1. the gas-phase dissociative electron attachment e⁻ + MoCl(NMe2) → Mo(NMe2)⁻ + Cl: CCSD(T)//ωB97X-D3(BJ) (remark: not checked against measurements) Eth (thermochemical, 0 K) 3.94 eV
2. OH⁻-induced splitting of the Si–N bond of the water-solvated silicon nitride cluster Si(NH2)(OH)2-NH2, associative pathway, 3 additional explicit waters, etchant concentration 1 mol/L: DLPNO-CCSD(T)/CBS//B3LYP-D4 plus ωB97M-V/SMD solvation (remark: this method missed its lab check) Gibbs free energy of the third intermediate (adduct) relative to the separated reactants at 25 °C 5.5 kJ/mol, Gibbs free energy of the fourth transition state (H transfer) relative to the separated reactants at 25 °C 27.4 kJ/mol, free energy of the adduct INT4 relative to the isolated reactants at 25 °C 14.3 kJ/mol, ΔG for forming the fifth intermediate, an adduct, from the separate reactants at 25 °C 11.1 kJ/mol, relative free energy of the product complex (PC) at 25 °C, with the sum of the isolated reactants set to zero -48.9 kJ/mol
3. an N dangling bond (backed by three Ga) with added H near the interface of Al2O3 on GaN(0001), 1.2 Å into the GaN from interface 2, the N face, (000-1), of GaN against Al2O3: DFT (r2SCAN) (remark: one site in one model; a lower structure may be missing; not checked against measurements) Eb(H) at constant q = 0 (vs. free H atom, Eb > 0 means bound) 4.75 eV, binding energy (BE) relative to gas-phase atomic H (EF − E_VBM = 0 in GaN, positive means bound) 4.75 eV, energy gain on capture of a neutral H atom from vacuum (Fermi level at the centre of the GaN gap, positive if exothermic) 4.32 eV, Eb vs. free H atom (EF = Ec of GaN, > 0 if bound) 3.14 eV
4. In-Ga-Zn oxide (amorphous, 4:2:3 metal atomic ratio), O atom (bonded to 2 In, 1 Ga and 1 Zn; to 2 In, 2 Ga and 1 Zn without the defect; 2.46 Å from the defect) at an O vacancy holding one H (charge +1; as H on metal; the missing O was bonded to 2 In and 1 Ga; nearest metals Ga at 1.7 Å, In at 2.2 Å, In at 2.3 Å, Zn at 2.7 Å and Zn at 3.5 Å): DFT (r2SCAN) (remark: not checked against measurements; a learned potential made the glass; without the cell's charged background, about 0.2 eV higher per unit of positive charge; with the core hole its sign may differ) O 1s XPS binding energy shift (initial-state approximation) referenced to the mean of all O sites in the defect-free film 0.01 eV, ΔEB(O 1s, initial state) with respect to the same site in the defect-free cell 0.21 eV
5. clean AlAs(110), reaction PH3(g) → PH2* + H* (dissociative adsorption; PH2 goes to the Al atom and H to the As atom) at two bonded surface atoms (bare Al and bare As), 1.36 nm² cell: rev-vdW-DF2//r2SCAN+rVV10 (remark: not checked against measurements) precursor-state adsorption energy before reaction (negative = bound) -0.88 eV, reaction energy ΔE, separated reactants → product -0.55 eV
6. Zn/Hf co-substituted wurtzite AlN with cation-site fractions of 16.7% Zn and 16.7% Hf, (0001) growth plane, -3% biaxial strain, disorder represented by a single quasi-random Al32Zn8Hf8N48 supercell: r2SCAN+rVV10 (remark: this method missed its lab check) kt² 5.4 %
7. fluorinated α-Al2O3(0001), with 5.1 terminal F and 5.1 bridging F per nm², surface F atom (bonded to Al; level with the surface's top heavy atom; one of 7 alike): r2SCAN ΔSCF on r2SCAN+rVV10 geometries (remark: its lab check passed, but had no case like this) vacuum-referenced F 1s core-level binding energy calibrated against one experimental peak 692.65 eV
8. (N2)_i in amorphous In–Ga–Zn–O (In:Ga:Zn = 1:1:2), EF = E_CBM, with respect to N2(g), site bordering a void, geometry at charge 0: N2 molecule, both N atoms without metal bonds: HSE06 (relaxed in HSE06) (remark: a learned potential made the glass; not checked against measurements; without dispersion; one site in one model) defect formation energy, q = 0 0.67 eV
9. baddeleyite-type HfO2, Na_{i}: DFT (r2SCAN) QTAIM charge of the Na atom with the defect in the +1 charge state 0.82 e
10. clean Cu(111) surface versus an a-SiO2 surface with 4.1 OH groups per nm², initial uptake of methoxo(methyl)bis(methylcyclopentadienyl)hafnium after the inhibitor (dimethylamino)trimethylsilane (100 Pa; a layer with a one-molecule gap in each cell wherever it stays), precursor partial pressure 10 Pa: transition-state theory on rev-vdW-DF2//r2SCAN+rVV10 (no better than guessing on published processes) (remark: this method missed its lab check on sticking probabilities; first steps on ideal surfaces, not a film's selectivity; one patch of a glass that a learned potential made; the limits are for a further step that takes 1 s or no time; the reference surface relaxed to a lower form; the slab has a lower form; this approach missed its lab check on selectivity; uptake on Cu(111) may be too high; uptake on SiO2 may be too high) lower bound on log10 of the ratio of uptake rates, Cu(111) to SiO2, at 150 °C -2.2, lower bound on log10 of the ratio of uptake rates, Cu(111) to SiO2, at 250 °C -2.2, upper estimate of log10 of the uptake rate on Cu(111) relative to SiO2 at 150 °C 6.1, upper estimate of log10 of the uptake rate on Cu(111) relative to SiO2 at 250 °C 4.5
11. silicon-doped HfO2 in the polar Pca2_1 phase, Si on 6.25% of cation sites, coherently strained (111) film, 0% biaxial, disorder represented by one Hf30Si2O64 quasirandom cell, single ferroelectric domain, 1-axis long, 3-axis parallel to the fluorite-referenced polarization: r2SCAN+rVV10 (remark: not checked against measurements) stiffness tensor element c11 302 GPa, stiffness tensor element c22 393 GPa, stiffness tensor element c33 387 GPa, stiffness tensor element c23 138 GPa, stiffness tensor element c13 84 GPa, stiffness tensor element c12 126 GPa
12. wurtzite ZnO (space group P63mc), K on Zn's site: DD-RSH-CAM (remark: a lower state may be missing; this method missed its lab check on levels) full width at half maximum of the emission band at 300 K for electron capture at charge 0 0.61 eV